Calculated properties

HfSiC₂ [P6₃mc]; r2SCAN; bulk modulus K: 175 GPa
Hf2SiGe3N8 [C2/m]; SevenNet-l3i5 (machine-learned potential); bulk modulus K: 191 GPa
Sc2ZnGeO6 [R3]; SevenNet-l3i5 (machine-learned potential); bulk modulus K: 115 GPa
RuCuAl₆ [Fm-3m]; PET-OMAD-S (machine-learned potential); bulk modulus K: 129 GPa
MoTi₃C₂Si₂ [Pmm2]; PBEsol; bulk modulus K: 169 GPa
Zn₂CdHgS₃Se [Amm2]; MACE-MPA-0 (machine-learned potential); bulk modulus K: 55 GPa
BaMg₂As₂ [Fddd]; r2SCAN; bulk modulus K: 48 GPa
Y₂AlInCl₈ [P-1]; rVV10; bulk modulus K: 21 GPa